Computed values

B7O4 [P-3m1, #164] / r2SCAN+rVV10 / enthalpy of formation -1.40 eV/atom
Li7N2Cl [R-3m, #166] / r2SCANh / enthalpy of formation -0.78 eV/atom
Co2NiB3 [Cmcm, #63] / r²SCAN / enthalpy of formation -0.27 eV/atom
MnNpF6 [P21/m, #11] / r²SCAN / enthalpy of formation -3.57 eV/atom
Mg4ZnS5 [P3m1, #156] / r2SCAN+rVV10 / enthalpy of formation -1.49 eV/atom
CuBeS2 [I-42d] / r²SCAN / enthalpy of formation -0.67 eV/atom
LiMn2Ge [F-43m, #216] / r²SCAN / enthalpy of formation -0.23 eV/atom
Be2NF [I-42d, #122] / r²SCAN / enthalpy of formation -1.90 eV/atom
Lu2CuFeO5 [Pmn21, #31] / r²SCAN / enthalpy of formation -2.68 eV/atom
Y2Co3Al [R32, #155] / r²SCAN / enthalpy of formation -0.20 eV/atom
Cs3RbSn4 [Cc, #9] / r²SCAN / enthalpy of formation -0.40 eV/atom
Li3OF [R3c, #161] / r²SCAN / enthalpy of formation -2.38 eV/atom
NaFeO3 [Pm-3m, #221] / r2SCAN+U / enthalpy of formation -1.23 eV/atom
RbNa3O2 [P21/m, #11] / r²SCAN / enthalpy of formation -1.21 eV/atom
HfIrGe [F-43m, #216] / PBE / enthalpy of formation -0.69 eV/atom
PbBi2O4Cl [P4/mmm] / HSE06+D3 / enthalpy of formation -1.07 eV/atom
Fe4ZrN5 [I-4, #82], spin-unpolarized / r²SCAN / enthalpy of formation -0.26 eV/atom
CsRb2BiF6 [R3, #146] / r²SCAN / enthalpy of formation -2.83 eV/atom
ScBeGa [P63/mmc, #194] / r²SCAN / enthalpy of formation -0.48 eV/atom
V5Te4 [C2/m, #12] / r²SCAN / enthalpy of formation -0.54 eV/atom
MnFeAsO6 [P42nm, #102] / r2SCAN+U / enthalpy of formation -1.62 eV/atom
KSbF4 [P4/nmm, #129] / r2SCAN+rVV10 / enthalpy of formation -2.47 eV/atom
CuNi4O5 [C2/m, #12] / r²SCAN / enthalpy of formation -1.06 eV/atom
Cs2VP2 [Ibam, #72] / r²SCAN / enthalpy of formation -0.68 eV/atom